With PET-MAD-S 1.6 (machine-learned potential), we obtain for a (110) slab of PdNi2Sn4 (C2/m) (7.8 Å thick film) a surface energy per unit area of 1.07 J/m^2.

Calculations on a (110) slab of Au2AgAl (P4/mmm) (8.7 Å thick film) with HISS (remark: doubtful: it includes the strain energy of another functional's geometry) yield a surface energy per unit area of 0.96 J/m^2.

With DFT (PBEsol), we obtain for Ti2Co2Cu (P4/mbm) an electronic density of states near the Fermi level (within about 0.4 eV) of 0.782 states/eV per atom, a VRH shear modulus G of 66.02 GPa, an E_Hill of 176.2 GPa, an elastic constant C11 of 247.0 GPa, an elastic constant C12 of 147.0 GPa and an elastic constant C13 of 134.3 GPa.

Calculations on a (100) slab of Ce2Pd2Pb (P4/mbm) (3.9 Å thick film) with r2SCAN meta-GGA (remark: doubtful) yield an electronic density of states near the Fermi level (within about 0.2 eV) of 3.955 states/eV per atom.

With PET-OMAD-S (machine-learned potential), we obtain for a v_Si (q = 0) center (next to 1 Ge and 3 Sn) in SnGeSi3 (C2/m) (30-atom simulation cell, with respect to the elemental phases) a ΔEf of 0.91 eV.

With r2SCAN meta-GGA, we obtain for a Li_i (q = 0) center in RaSnF6 (R-3) (periodic cell with 24 atoms) (remark: doubtful: the cell isn't fully relaxed) a net spin magnetic moment per cell of 1 Bohr magnetons and a maximum local spin moment of 0.241 Bohr magnetons.

Calculations on a film with its surfaces parallel to the (001) planes of In6GaBi2 (ca. 8 Å thick, in the ordered crystal's own setting, outermost In sites occupied by Sn) with HSE06 hybrid DFT yield a computed energy gap of 0.00 eV.

Calculations on a (100) film of Co3Pt2Ni4 (about 11 Å thick (on the ordered crystal's own axes), with Ru for the outermost Ni) with r2SCAN meta-GGA yield an electronic density of states near the Fermi level (within about 0.2 eV) of 0.830 states/eV per atom, a spin polarization P close to the Fermi level of -65.00 % and a maximum local spin moment of 2.170 Bohr magnetons.